Simulation summary

Within optB88-vdW, NbCo$_5$ (P$\bar{6}$2m) (on the lattice of MnCo5) is found to have a magnetic moment of 0.5 μB/atom.
Within DFT-LDA, VS$_2$ (R$\bar{3}$m) (on the lattice of TaS2) is found to have a magnetic moment of 0.3 μB/atom.
Ta2Re2S7Se (P3m1) was studied in r²SCAN+D3(BJ), where its magnetic moment equals 0.2 μB/atom.
GdFe$_2$Si$_2$ (I4/mmm) was studied in HSE06 hybrid DFT (remark: doubtful), where its magnetic moment equals 1.3 μB/atom.
Cs$_2$MnF$_2$Cl$_4$ (I4/mmm) was studied in HSE06 hybrid DFT, where its magnetic moment equals 0.3 μB/atom.
NiCo (Pm-3m) was studied in DFT (PBEsol), where its magnetic moment equals 1.2 μB/atom. Experiment gives NiCo (Fm-3m) a saturation moment per atom of 1.2 μB (extrapolated to 0 K and infinite field, magnetic induction).
HfRuFeAl (F$\bar{4}$3m) was studied in DFT-LDA, where its magnetic moment equals 0.2 μB/atom.
Within DFT (PBEsol), Sr$_2$Fe$_3$O$_5$ (Cmmm) (on the lattice of Sr2Cu3O5) is found to have a magnetic moment of 0.9 μB/atom.
Ca2MnN2 (C2/m) was studied in HSE06 hybrid DFT (remark: not the ground state), where its magnetic moment equals 0.4 μB/atom.
VMnSi$_2$ (F$\bar{4}$3m) was studied in rSCAN (remark: doubtful), where its magnetic moment equals 0.2 μB/atom.
Gd$_2$Si$_2$O$_7$ (C2/m) (at 20 GPa) was studied in BEEF-vdW, where its magnetic moment equals 1.3 μB/atom.
MnPtNi$_4$ (P2/m) was studied in HSE06 hybrid DFT, where its magnetic moment equals 1.3 μB/atom.
La$_2$CrMoO$_8$ (C2) was studied in PBEsol0, where its magnetic moment equals 0.2 μB/atom.
Within r2SCAN meta-GGA, Ta3Ni (Pm-3n) (on the lattice of Ta3Pd) is found to have a magnetic moment of 0.0 μB/atom.
V$_6$AlGa (Pm$\bar{3}$) (on the lattice of V6AlSn) was studied in r2SCAN meta-GGA, where its magnetic moment equals 0.5 μB/atom.
CoPt$_3$O$_6$ (Cmmm) (at 2 GPa) was studied in MS1 (remark: not the ground state), where its magnetic moment equals 0.3 μB/atom.
Within r²SCAN+SOC, MnIr$_5$ (P2/m) is found to have a magnetic moment of 0.4 μB/atom.
Within DFT-LDA, KGdTe$_2$ (R$\bar{3}$m) is found to have a magnetic moment of 1.8 μB/atom.
Within mBEEF, AlFeO$_3$ (Amm2) (remark: not the ground state) is found to have a magnetic moment of 1.0 μB/atom. As measured, AlFeO3 (orthorhombic, Pna21) has a saturation moment per atom of 0.08 μB (powder, approximate, spontaneous magnetization per Fe).
Within HSE06 hybrid DFT, MgV2Rh3 (P4/mmm) (on the lattice of MgTi2Rh3) is found to have a magnetic moment of 0.5 μB/atom.
Within DFT-LDA, Fe$_5$Ni (P4/mmm) (+3% uniaxial strain along [001]) (remark: not the ground state) is found to have a magnetic moment of 2.1 μB/atom.
Within HSE06 hybrid DFT, CoS (P6$_3$/mmc) (on the lattice of TaS) is found to have a magnetic moment of 0.5 μB/atom.
Mn$_3$Pt (P6$_3$/mmc) (on the lattice of Mn3Pb) was studied in DFT (PBEsol), where its magnetic moment equals 2.7 μB/atom.
Within r2SCAN meta-GGA, Fe$_5$Ga (Cmmm) (+1.6% biaxial strain in the (001) plane) is found to have a magnetic moment of 2.2 μB/atom.
NiPt2Pd (P4/mmm) was studied in HSE06 hybrid DFT, where its magnetic moment equals 0.5 μB/atom.
MgMn$_2$Hg$_2$Te$_5$ (Imm2) (on the lattice of MgCd2Hg2Te5) was studied in HSE06 hybrid DFT, where its magnetic moment equals 1.0 μB/atom.
Mg2V2IBr7 (Cm) was studied in HLE17 (remark: not the ground state), where its magnetic moment equals 0.5 μB/atom.
TiCu$_2$Pd (P4/mmm) was studied in optB86b-vdW, where its magnetic moment equals 0.3 μB/atom.
Within optB86b-vdW, Fe$_2$Ga$_2$S$_5$ (P$\bar{3}$m1) (+1.2% uniaxial strain along [11-20]) (remark: not the ground state) is found to have a magnetic moment of 0.8 μB/atom.
ErPdCu$_4$ (F$\bar{4}$3m) was studied in LDA+U (remark: doubtful: the run may have ended in a false, metastable or unconverged electronic or spin state), where its magnetic moment equals 0.1 μB/atom.
Within r2SCAN meta-GGA, Mn$_2$Fe$_4$Al$_5$Sn (Imm2) is found to have a magnetic moment of 1.1 μB/atom.
Within r²SCAN+SOC, CaMn$_2$As$_2$ (P$\bar{3}$m1) (remark: not the ground state) is found to have a magnetic moment of 2.0 μB/atom.